DFT results

r2SCAN run on K2O2 in #71 finished: electron mass (along a) = 0.72 m_e, electron mass (along b) = 0.84 m_e, electron mass (along c) = 0.90 m_e
r2SCAN+rVV10 run on Br5LiSnTl2 in #36 finished: electron mass (along a) = 0.28 m_e, electron mass (along c) = 0.65 m_e, electron mass (along b) = 0.94 m_e
r2SCAN+U run on FeScO3 in P63cm finished: electron mass (in the ab plane) = 4.5 m_e
r2SCAN run on α-O7Sr2V2 finished: electron mass (at 32° from b) = 4.8 m_e, electron mass (at 32° from the normal to the bc plane) = 28 m_e
r2SCAN run on CuF6HgLi2 in #14 finished: electron mass (along b) = 40 m_e
r2SCAN run on AlInO4Zn in #63 finished: electron mass (along b) = 0.28 m_e, electron mass (along c) = 0.29 m_e, electron mass (along a) = 0.30 m_e
r2SCAN+U run on Ge2K3O8U in #164 finished: electron mass (in the ab plane) = 2.2 m_e
r2SCAN run on F6SiSr in #148 finished: electron mass (in the ab plane) = 0.56 m_e, electron mass (along c) = 0.55 m_e
r2SCAN run on CaHg4F10 in I4/m finished: electron mass (in the ab plane) = 0.41 m_e, electron mass (along c) = 0.40 m_e
r2SCAN run on F4KTlZn in #107 finished: electron mass (in the ab plane) = 0.45 m_e, electron mass (along c) = 48 m_e
r2SCAN+rVV10 run on C13H9Cl2NO3S in P-1 finished: electron mass (at 24° from a) = 6.0 m_e, electron mass (at 4° from [1−10]) = 16 m_e
r2SCAN+rVV10 run on C28H29NO5 in #1 finished: electron mass (at 16° from a) = 6.8 m_e, electron mass (at 26° from [1−1−1]) = 28 m_e, electron mass (at 2° from [01−1]) = 34 m_e
r2SCAN+rVV10 run on In2Mg2Te5 in #164 finished: electron mass (in the ab plane) = 0.15 m_e, electron mass (along c) = 0.17 m_e
r2SCAN+rVV10 run on C12H13ClN2O in Pmn21 finished: electron mass (along c) = 8.4 m_e, electron mass (along a) = 12 m_e
r2SCAN run on As2NaO7Yb in #5 finished: electron mass (at 23° from [101]) = 25 m_e, electron mass (along b) = 32 m_e
r2SCAN run on Na2SbF5 in P212121 finished: electron mass (along a) = 1.1 m_e, electron mass (along b) = 2.5 m_e, electron mass (along c) = 3.2 m_e
r2SCAN run on KN3UZn in #11 finished: electron mass (along b) = 4.3 m_e, electron mass (along a) = 8.2 m_e, electron mass (normal to the ab plane) = 38 m_e
r2SCAN run on Ca4P8Sr in #12 finished: electron mass (at 8° from the normal to the bc plane) = 0.43 m_e, electron mass (along b) = 0.45 m_e, electron mass (at 8° from c) = 3.7 m_e
r2SCAN run on AlLi4O8Rh3 in #166 finished: electron mass (in the ab plane) = 0.96 m_e, electron mass (along c) = 2.4 m_e
r2SCAN run on BaRh4Se8 in #12 finished: electron mass (at 7° from c) = 0.37 m_e, electron mass (along b) = 0.65 m_e, electron mass (at 7° from the normal to the bc plane) = 2.4 m_e
r2SCAN+U run on MnCmTeO6 in #15 finished: electron mass (at 18° from [101]) = 1.9 m_e, electron mass (along b) = 2.7 m_e, electron mass (at 16° from [10−1]) = 14 m_e
r2SCAN+U run on CsSn2MoF8 in P-1 finished: electron mass (at 5° from the normal to the ab plane) = 0.43 m_e, electron mass (at 3° from [110]) = 1.6 m_e, electron mass (at 6° from [1−10]) = 2.0 m_e
r2SCAN+U run on F5MnSr in #15 finished: electron mass (along a) = 5.2 m_e, electron mass (along b) = 12 m_e
r2SCAN run on La2MgO12Sr2Ti3 in #1 finished: electron mass (at 18° from [110]) = 0.61 m_e, electron mass (at 18° from [1−10]) = 0.85 m_e
r2SCAN+rVV10 run on Cs4La3Se8Sm in #166 finished: electron mass (in the ab plane) = 0.59 m_e, electron mass (along c) = 0.67 m_e
r2SCAN run on Cs3BaMg2H9 in P-3m1 finished: electron mass (in the ab plane) = 0.55 m_e, electron mass (along c) = 0.53 m_e
r2SCAN+rVV10 run on Cd2HgS3 in #36 finished: electron mass (along c) = 0.12 m_e, electron mass (along b) = 0.13 m_e, electron mass (along a) = 0.13 m_e
r2SCAN+U run on Ag2Cl6MgMn in #146 finished: electron mass (in the ab plane) = 0.35 m_e, electron mass (along c) = 0.39 m_e
r2SCAN+rVV10 run on C7H12ClCuN5O6 in #2 finished: electron mass (at 17° from [1−1−1]) = 20 m_e
r2SCAN run on O3ScY in #194 finished: electron mass (in the ab plane) = 0.62 m_e
r2SCAN run on Ba2O10PbSSi2 in #62 finished: electron mass (along b) = 0.67 m_e, electron mass (along a) = 1.0 m_e, electron mass (along c) = 13 m_e
r2SCAN+rVV10 run on LiAgIn2Te4 in I-42m finished: electron mass (in the ab plane) = 0.14 m_e, electron mass (along c) = 0.16 m_e